ZnV₂O₁₀P₂ (No. 43); r2SCAN+U shifted to the HSE06 gap; n(0) 1.98; high-frequency dielectric constant ε∞ 3.94; real part of the complex refractive index at 589 nm 2.04; Δn(λ → ∞) 0.221; refractive-index anisotropy at 589 nm 0.250; Abbe value 24
Au₉Mg₂ (No. 12); r²SCAN; reflectance at a wavelength of 450 nm 47 %; reflectance at a wavelength of 550 nm 74 %; reflectance at a wavelength of 633 nm 82 %; reflectance at a wavelength of 650 nm 83 %
FeCaN₃ (No. 51); r²SCAN; ⟨q_Bader⟩(Ca) 1.51 e; ⟨q_Bader⟩(Fe) 0.91 e; ⟨q_Bader⟩(N) -0.80 e
Tl₃Ac₂Ba (No. 123); r²SCAN; interband ε2 at 3 eV 6.3; interband ε2 at 5 eV 4.0
SrGeIrO₅ (No. 15), Ir-193 Moessbauer spectrometry; r²SCAN; isomeric shift of iridium referred to Ir metal -1.38 mm/s
GaInS₂ (No. 140); r2SCAN shifted to the HSE06 gap; n(0) 3.04; high-frequency dielectric constant ε∞ 9.23; real part of the complex refractive index at 589 nm 2.93; Δn(λ → ∞) 0.829; refractive-index anisotropy at 589 nm 0.097; direct absorption edge (α = 1 μm⁻¹) 1.52 eV
In₄ZnAg₃Sr₂ (No. 115); r²SCAN; color coordinate L* 87; CIE 1976 a* coordinate -7; CIE b* 16; CIELAB chroma C* 17
calcite-type ScBO3 (R-3c); r²SCAN; electron effective mass in the ab plane 1.6 m0; electron effective mass along c 1.6 m0
HfSe₅ (No. 63); r2SCAN+rVV10; principal EFG component Vzz at the Hf site -3.36 ×10²¹ V/m²; asymmetry parameter of the electric field gradient at Hf 0.48; Hf quadrupolar coupling magnitude 274 MHz; highest Hf NQR frequency 57.3 MHz
SrLa2YS4 (P2/m); r²SCAN; 11 component of the elastic stiffness tensor in Voigt notation 136 GPa; 12 component of the elastic stiffness tensor in Voigt notation 40.0 GPa; 13 component of the elastic stiffness tensor in Voigt notation 59.2 GPa; 22 component of the elastic stiffness tensor in Voigt notation 134 GPa; 23 component of the elastic stiffness tensor in Voigt notation 60.0 GPa; 33 component of the elastic stiffness tensor in Voigt notation 117 GPa
Au₃PdLa₄ (No. 25); r²SCAN; DOS at the Fermi level (SOC included) 0.77 per eV per atom
PmKCs₂Cl₆ (No. 14); r2SCAN+rVV10; splitting of the top two valence bands 0.00 eV
BiIn₃Pt₁₂ (No. 123); r²SCAN; principal EFG component Vzz at the Bi site 8.59 ×10²¹ V/m²; asymmetry parameter of the electric field gradient at Bi 0.00; Bi quadrupolar coupling magnitude 87.7 MHz; highest Bi NQR frequency 14.6 MHz
ScEuSi₂O₇ (No. 5), Eu-151 Moessbauer spectrometry; r²SCAN; Eu Mössbauer shift δ (w.r.t. EuF₃) 1.8 mm/s
SmSBr (No. 59); r2SCAN+rVV10; in-plane electron effective mass 0.84 m0; electron effective mass for density of states calculations 1.1 m0; effective density of states at the conduction band edge at 300 K 2.7e+19 cm⁻³; ΔE to next CB 0.19 eV; effective mass of holes 0.53 m0; intralayer hole effective mass 0.35 m0
Ba2Au4InBi3 (P-4m2); r2SCAN+rVV10; reflectance at a wavelength of 450 nm 48 %; reflectance at a wavelength of 550 nm 54 %; reflectance at a wavelength of 633 nm 53 %; reflectance at a wavelength of 650 nm 53 %
Ac2(CN2)Se2 (C2/m); r²SCAN; ⟨q_Bader⟩(Ac) 2.13 e; ⟨q_Bader⟩(C) 1.74 e; ⟨q_Bader⟩(N) -1.67 e; ⟨q_Bader⟩(Se) -1.33 e
Fe₂LiNaCl₈ (No. 119); HSE06; maximum absolute local magnetic moment on Fe (atomic-sphere integration) 3.94 Bohr magnetons; maximum absolute local magnetic moment on Cl (atomic-sphere integration) 0.14 Bohr magnetons
OsRu₃Ba₄O₁₂ (No. 166); r²SCAN; DOS at the Fermi level (SOC included) 0.31 per eV per atom
Sr₄S₃ (No. 166); r2SCAN+rVV10; solar absorptance αs (opaque) 79 %; T_lum (film thickness 10 nm) 80 %; width of the photon-energy range with hyperbolic dispersion 0.00 eV; mean ε2 over 800–2500 nm (interband only, no Drude term) 5.4
Sn₂SBrCl (No. 13); HSE06; computed bandgap energy 1.42 eV
C15 V₂Ta; r²SCAN; per-atom electron population of the occupied Ta(5d) states 4.0; centre of gravity of the occupied Ta 5d states with respect to the Fermi energy -1.36 eV; per-atom electron population of the occupied V(3d) states 4.0; centre of gravity of the occupied V 3d states with respect to the Fermi energy -1.12 eV
RhLi₃O₃ (No. 148); r2SCAN shifted to the HSE06 gap; direct absorption edge (α = 1 μm⁻¹) 3.64 eV; computed absorption threshold measured from the band-gap energy 0.09 eV; direct absorption edge (α = 10 μm⁻¹) 3.71 eV; direct optical absorption coefficient α at λ = 589 nm 0.00 per μm; η_max of an ideal 0.5 μm thick solar cell (direct transitions only) 0.7 %
Au₂Er₅Sb (No. 140); r²SCAN; principal EFG component Vzz at the Sb site -6.12 ×10²¹ V/m²; asymmetry parameter of the electric field gradient at Sb 0.00; Sb quadrupolar coupling magnitude 80.4 MHz; highest Sb NQR frequency 24.1 MHz